{"compound": "(001)-oriented LaCrS3 surface", "space_group": "Pnma", "system": "19.4 Å thin film", "method": "GAM", "remark": "doubtful: it includes the strain energy of another functional's geometry", "surface energy γ [J m⁻²]": 0.6}
{"compound": "ScNbRuRh", "space_group": "F-43m", "system": "(110) surface, 13.4 Å film", "method": "vdW-DF-cx", "remark": "doubtful: it includes the strain energy of another functional's geometry", "surface energy γ [J m⁻²]": 2.1}
{"compound": "(100)-oriented EuIr2Si2 surface", "space_group": "I4/mmm", "system": "6.1 Å thin film", "method": "hybrid DFT (HSE06)", "remark": "doubtful: it includes the strain energy of another functional's geometry", "surface energy γ [J m⁻²]": 1.9}
{"compound": "(100)-oriented ordered Mg0.2Zn0.8Se surface", "space_group": "I-4", "system": "9.0 Å thin film", "method": "hybrid DFT (HSE06)", "surface energy γ [J m⁻²]": 0.7}
{"compound": "(110)-oriented Ir2Ni5Ga surface", "space_group": "Fmmm", "system": "10.4 Å thin film", "method": "DFT (r2SCAN)", "surface energy γ [J m⁻²]": 2.0}
{"compound": "(10-11)-oriented CaMg2P2O8 surface", "space_group": "P-3", "system": "7.7 Å thin film", "method": "DFT (PBEsol)", "surface energy γ [J m⁻²]": 0.5}
{"compound": "(110)-oriented ScNiAl4 surface", "space_group": "P2_1/m", "system": "3.8 Å thin film", "method": "DFT (r2SCAN)", "surface energy γ [J m⁻²]": 1.7}
{"compound": "(001)-oriented Cu4MnSe4 surface", "space_group": "I-42m", "system": "16.7 Å thin film", "method": "PET-OMat-S (machine-learned potential)", "surface energy γ [J m⁻²]": 0.5}
{"compound": "(001)-oriented Pt2NiCu3 surface", "space_group": "I4_1/amd", "system": "16.5 Å thin film", "method": "r2SCAN+rVV10", "surface energy γ [J m⁻²]": 2.3}
{"compound": "cubic Zr2C", "space_group": "Fd-3m", "system": "(001) surface, 7.0 Å film", "method": "r2SCAN+SOC", "surface energy γ [J m⁻²]": 1.8}
{"compound": "(001)-oriented CsLiPbSe2 surface", "space_group": "C2/m", "system": "9.8 Å thin film", "method": "DFT (PBEsol)", "surface energy γ [J m⁻²]": 0.1}
{"compound": "Ti4TaAl5", "space_group": "P4/mmm", "system": "(101) surface, 8.3 Å film", "method": "MS-PBEl", "remark": "doubtful: it includes the strain energy of another functional's geometry", "surface energy γ [J m⁻²]": 2.2}
{"compound": "(110)-oriented Rh5Pt3 surface", "space_group": "P4/mmm", "system": "9.6 Å thin film", "method": "optB88-vdW", "remark": "doubtful: it includes the strain energy of another functional's geometry", "surface energy γ [J m⁻²]": 2.5}
{"compound": "(0001)-oriented Ir3Rh3Pt surface", "space_group": "R-3", "system": "8.8 Å thin film", "method": "DFT (PBEsol)", "surface energy γ [J m⁻²]": 2.4}
{"compound": "(110)-oriented Y2NiZn surface", "space_group": "Fm-3m", "system": "7.3 Å thin film", "method": "DFT (r2SCAN)", "surface energy γ [J m⁻²]": 1.2}
{"compound": "(010)-oriented YPdGa2 surface", "space_group": "Cmcm", "system": "5.0 Å thin film", "method": "DFT (PBEsol)", "surface energy γ [J m⁻²]": 1.3}